Calculated properties

* an isolated pair of neutral K and Cd atoms, lowest electronic state found: scalar-relativistic r2SCAN relative energy E_rel of the second-lowest vs. the lowest electronic configuration found at 3 Å 0.51 eV, relative energy E_rel of the second-lowest vs. the lowest electronic configuration found at 3.25 Å 0.68 eV, relative energy E_rel of the second-lowest vs. the lowest electronic configuration found at 3.5 Å 0.82 eV